{"compound": "monoclinic LaYRh2In4", "space_group": "C2/m", "system": "2/2 superlattice", "method": "r2SCAN", "mean shortest distance from La to any other atom [Å]": 2.702, "mean shortest distance from Y to any other atom [Å]": 2.831}